DFT results

Q: What does r²SCAN give for Ba$_{2}$NiO$_{4}$ (No. 139) (remark: the magnetic order is undecided)?
A: The maximum local magnetic moment is 0.70 μB, the volume magnetization μ$_{0M}$ is 0.09 T, the abs((N_↑ − N_↓)/(N_↑ + N_↓)) at E$_{F}$ is 65 % and the energy of the lowest non-ferromagnetic order relative to the ferromagnetic state is 0.0 meV per magnetic atom.

Task: estimate the r²SCAN result for the (100) face of BeGa$_{2}$O$_{4}$ (No. 62).
Answer: surface energy σ 1.64 J/m2

Q: What does r²SCAN give for Ta$_{6}$AuC$_{4}$Sb (No. 59)?
A: The magnetic moment is 0.00 μ_B/atom.

Task: estimate the r²SCAN result for Mn3Os2Si (Immm) (no spin).
Answer: formation energy 0.18 eV atom⁻¹

Q: What does r²SCAN, against HSE06's band edges give for a H interstitial in ZnBeTe$_{2}$ (No. 65)?
A: The defect donor level below the conduction band edge is 1.43 eV, the trap depth of the deepest defect level, relative to the nearest band edge is 0.70 eV, the acceptor charge transition level referenced to the VBM is 0.70 eV and the ΔE$_{form}$(H_i, q = +1) at the VBM is 1.14 eV.

Q: What does r²SCAN give for Cu2Cd2O5 (P42/m)?
A: The calculated E$_{g}$ is 0.00 eV.

Task: estimate the r²SCAN result for the (011) surface of Sc2Hf2ZrSi3 (Cmcm).
Answer: work function 3.66 eV

Task: estimate the r²SCAN result for TaCo$_{2}$Ru (No. 123).
Answer: maximum local magnetic moment 1.43 μB, volume magnetization μ$_{0M}$ 0.00 T, abs((N_↑ − N_↓)/(N_↑ + N_↓)) at E$_{F}$ 0.00 % and energy of the lowest non-ferromagnetic order relative to the ferromagnetic state -63 meV per magnetic atom